HSE03 run on Y2Ta2C3 (P-1), neutral C vacancy (next to 3 Ta and 3 Y), 35-atom cell finished: density of states within about 0.4 eV of the Fermi level = 0.375 states/eV per atom
DFT (PBEsol) run on AlGa6InN8 (F-43m), neutral vacancy on the nitrogen sublattice (next to 1 Al and 3 Ga), supercell of 32 atoms (remark: doubtful: the moment doesn't fit the electron count, so bands are partly filled on this k-mesh) finished: net spin moment of the cell = 0.776 μB, largest spin moment on one atom = 0.099 μB
DFT (PBEsol) run on VPt3 (Pm-3m), Mg substituting for Pt, 1 in 24 finished: substitution energy = -0.20 eV
DFT (PBEsol) run on Cu5PtCo3 (Fmm2) finished: energy of formation = 0.07 eV/atom